Calculations on MnZn11Ga in Cm with MACE-MPA-0 (machine-learned potential) (remark: doubtful: the cell and its end members may not have kept one structure) yield an energy of mixing from MnGa12 and MnZn12 in the Im-3 structure of -4.817 meV/atom.